DFT results

| Compound | Symmetry | System | Functional | Remark | Length of the most stretched Ga–N bond at 35% tensile strain [Å] | Length of the most stretched Ga–N bond at 37.5% tensile strain [Å] | Length of the most stretched Ga–N bond at 40% tensile strain [Å] | Length of the most stretched Ga–N bond at 42.5% tensile strain [Å] | Length of the most stretched Ga–N bond at 45% tensile strain [Å] | Length of the most stretched Ga–N bond at 47.5% tensile strain [Å] |
|---|---|---|---|---|---|---|---|---|---|---|
| gallium mononitride | F-43m, no. 216 | tensile loading in the [100] direction, uniaxial stress state | r²SCAN | past the first instability in r2SCAN | 2.140 | 2.161 | 2.182 | 2.203 | 2.224 | 2.242 |